DFT results

formula & space group & system & functional & result & experimental value \\
\hline
ordered W$_{0.25}$Mo$_{0.75}$SSe & P3m1, trigonal & - & PBE+D3(BJ) & unit-cell parameter a 3.211 Å; c 24.85 Å; ρ 6.851 g cm⁻³; mean distance to the closest neighbouring atom 2.456 Å; distance from molybdenum to the closest atom in its first coordination shell 2.404 Å; maximum first-shell Mo–neighbour separation r$_{max}$ 2.523 Å & - \\
Pb3S2Te & P-3m1 & - & GGA-PBE & unit-cell parameter a 4.376 Å; c 10.73 Å; ρ 7.586 g cm⁻³; mean distance to the closest neighbouring atom 3.060 Å & - \\
rubidium hydroxide & P2$_{1}$/m, monoclinic & (001)-plane biaxial strain: +0.8% & GGA-PBE & unit-cell parameter a 4.258 Å; b lattice parameter 4.277 Å; c 6.280 Å; ρ 3.068 g cm⁻³; mean distance to the closest neighbouring atom 1.579 Å; distance from oxygen to the closest atom in its first coordination shell 0.973 Å & unstrained RbOH (P21/m): density = 3.203 g/cm³ (284 K) \\
K$_{2}$Mn$_{2}$Ta$_{4}$O$_{13}$ & C2/m, monoclinic & - & PBE+U & unit-cell parameter a 16.90 Å; b lattice parameter 3.913 Å; c 9.634 Å; interaxial angle β in the conventional cell 101.0 ° & - \\